Calculated properties

Within HSE06 on r2SCAN geometries, an H atom (neighbours Zn at 1.64 Å (which has 3 O), In at 2.17 Å (5 O); nearest O at 2.58 and 2.75 Å) at an O vacancy holding one H (charge 0; as H on metal; the missing O was bonded to 2 In, 1 Ga and 1 Zn; nearest metals Zn at 1.9 Å, Ga at 1.9 Å, In at 2.0 Å, In at 2.4 Å and Zn at 3.2 Å) in non-crystalline InGaZnO4 formed by cooling at 3 kelvin per picosecond (remark: not checked against measurements; a learned potential made the glass; it may ionize in a larger cell; this form is never the stable one in HSE06) is found to have a one-third of the trace of the ¹H hyperfine tensor of 184 MHz, a principal ¹H hyperfine coupling constant of least magnitude of 180 MHz, a ¹H hyperfine interaction along the principal axis of second-strongest coupling of 183 MHz and a strongest principal hyperfine coupling to the hydrogen-1 nucleus of 190 MHz.